BaCaSn2O6 [Fm-3m] by rigid-ion Morse (force field) => elastic Debye temperature 535.5 K